At the RPBE on rescaled PBEsol geometries level, adsorbed atomic H on the (0001) surface of Ru [P63/mmc] (unreconstructed, with the B step (close-packed, with a triangular microfacet), on the vicinal (01-19) surface with terraces 10.5 Å wide on average, between A and B steps in turn, one H per 8.1 Å of step) (remark: not checked against measurements; the binding is too near zero to tell its sign) shows an energetic preference for the best step site over the best terrace site (positive for accumulation at steps) of 0.04 eV, a step energy change Δβ per unit length (H moved from terrace to step) of -5 meV/Å, a log10 of the step-to-terrace site occupancy ratio (most stable site of each, dilute Boltzmann estimate at 25 °C) of 0.6, a log10 of the step-to-terrace site occupancy ratio (most stable site of each, dilute Boltzmann estimate at 200 °C) of 0.4 and a log10 of the step-to-terrace site occupancy ratio (most stable site of each, dilute Boltzmann estimate at 400 °C) of 0.3. At the PBEsol level, the solute Ag on the (111) surface of Cu [Fm-3m] (unreconstructed, with the A step (close-packed, with a square microfacet), on the vicinal (557) surface with terraces 12.4 Å wide, one Ag per 7.6 Å of step) (remark: not checked against measurements) shows an energetic preference for the best step site over the best terrace site (positive for accumulation at steps) of 0.17 eV, a step energy change Δβ per unit length (Ag moved from terrace to step) of -22 meV/Å, a log10 of the step-to-terrace site occupancy ratio (most stable site of each, dilute Boltzmann estimate at 25 °C) of 2.8, a log10 of the step-to-terrace site occupancy ratio (most stable site of each, dilute Boltzmann estimate at 200 °C) of 1.8 and a log10 of the step-to-terrace site occupancy ratio (most stable site of each, dilute Boltzmann estimate at 400 °C) of 1.3.